DFT results

Within PBE+D3(BJ), HfTiMo₂S₄Te₄ (P3m1, no. 156) (remark: doubtful: the cell and its end members may not have kept one structure) is found to have a formation energy referenced to the P3m1 phases of TiMoS₂Te₂ and HfMoS₂Te₂ of 1.924 meV/atom.